| compound | case | method | remark | common logarithm of the transition-state theory (TST) rate per bond per second in 1 molar etchant at 80 °C |
|---|---|---|---|---|
| In–N bond cleavage in In(OH)2(H2O)-NHIn(OH)2(H2O) (a cluster model of InN) by HF in aqueous solution | plus 3 explicit H2O, etchant conc. 1 M, route beginning with attachment of the incoming group to the metal | PBE0-D3(BJ)/SMD//B3LYP-D4 | this method missed its lab check; the change with temperature is unreliable; the metal has fewer neighbors than in many solids, so may react far more easily than its film; the metal may hold too few waters; ωB97M-V's barriers on metals are below measured ones; forms with a further bridge, which can be much lower, were left out | 4.9 |